Calculated properties

Crystal; Space group; Case; Method; r2SCAN+U BTE lattice thermal conductivity κ_lat at 300 K, averaged over x, y and z [W/mK]; Lattice thermal conductivity along the least conductive direction at 300 K (BTE, r2SCAN+U) [W/mK]; κ_L,max/κ_L,min at 300 K from the r²SCAN+U phonon BTE; Mean relative phonon linewidth at 300 K (BTE, r2SCAN+U) [%]; Relative contribution of phonon coherences to the lattice thermal conductivity at 300 K (BTE, r2SCAN+U) [%]
trigonal CsCu3O2; P-3m1; temperature: 300; Boltzmann equation in r2SCAN+U; 1.23; 0.49; 3.29; 4.03; 12.82